{"compound": "Ni3Ru3Ge2Si2", "space_group": "No. 8", "system": "-0.5% biaxial strain in the (010) plane", "method": "DFT (r2SCAN)", "distance from Ru to its farthest first-shell neighbor [angstrom]": 3.197, "out-of-plane strain normal to (010) [%]": 0.498}
{"compound": "Zn6RuIrLa8", "space_group": "No. 65", "system": "at 3 GPa", "method": "DFT (r2SCAN)", "distance from Ru to its farthest first-shell neighbor [angstrom]": 3.117, "volumetric strain [%]": -4.490}
{"compound": "Co3RuSi8", "space_group": "No. 65", "system": "at 12 GPa", "method": "DFT (r2SCAN)", "distance from Ru to its farthest first-shell neighbor [angstrom]": 2.389, "volumetric strain [%]": -5.296}
{"compound": "CoRu6Mo", "space_group": "No. 35", "system": "-1.6% uniaxial strain along [010]", "method": "DFT (r2SCAN)", "distance from Ru to its farthest first-shell neighbor [angstrom]": 2.786, "strain averaged over the two transverse directions [%]": 0.438}
{"compound": "Ru2Cr", "space_group": "No. 12", "system": "+1.2% biaxial strain in the (001) plane", "method": "DFT (r2SCAN)", "distance from Ru to its farthest first-shell neighbor [angstrom]": 2.727, "out-of-plane strain normal to (001) [%]": -0.952}
{"compound": "CuCoRu2W4", "space_group": "No. 38", "system": "+2% uniaxial strain along [001]", "method": "DFT (r2SCAN)", "distance from Ru to its farthest first-shell neighbor [angstrom]": 2.765, "strain averaged over the two transverse directions [%]": -0.613}
{"compound": "Ru5Rh3", "space_group": "No. 10", "system": "at 2 GPa", "method": "DFT (r2SCAN)", "distance from Ru to its farthest first-shell neighbor [angstrom]": 2.690, "volumetric strain [%]": -0.621}
{"compound": "RuMoTa4C2N4", "space_group": "No. 8", "system": "+0.5% biaxial strain in the (001) plane", "method": "DFT (r2SCAN)", "distance from Ru to its farthest first-shell neighbor [angstrom]": 2.548, "out-of-plane strain normal to (001) [%]": -0.417}
{"compound": "ruthenium(VIII) oxide", "space_group": "No. 15", "system": "at 3 GPa", "method": "HSE06+D3", "distance from Ru to its farthest first-shell neighbor [angstrom]": 1.668, "volumetric strain [%]": -15.89}
{"compound": "RuTa2", "space_group": "No. 12", "system": "+1.2% uniaxial strain along [100]", "method": "DFT (r2SCAN)", "distance from Ru to its farthest first-shell neighbor [angstrom]": 3.316, "strain averaged over the two transverse directions [%]": -0.380}
{"compound": "Ru5Cu3Ni", "space_group": "No. 44", "system": "-0.5% biaxial strain in the (001) plane", "method": "DFT (r2SCAN)", "distance from Ru to its farthest first-shell neighbor [angstrom]": 2.695, "out-of-plane strain normal to (001) [%]": 0.460}
{"compound": "SRO", "space_group": "No. 74", "system": "-2% biaxial strain in the (010) plane", "method": "DFT (r2SCAN)", "distance from Ru to its farthest first-shell neighbor [angstrom]": 2.011, "out-of-plane strain normal to (010) [%]": 1.427}